First-principles data

Calculations on a Ga atom (bonded to 4 O; 2.69 Å from the defect) at interstitial H (charge +1; as a hydroxyl; nearest metals Ga at 2.3 Å, Ga at 2.7 Å, Zn at 2.7 Å, In at 2.8 Å and Zn at 3.0 Å) in amorphous InGaZnO4 (cooled at 270 K/ps) with r²SCAN (remark: such values missed their lab check; a learned potential made the glass) yield a gallium-71 quadrupolar coupling C_Q of 18.4 MHz and an electric field gradient asymmetry parameter of 0.78.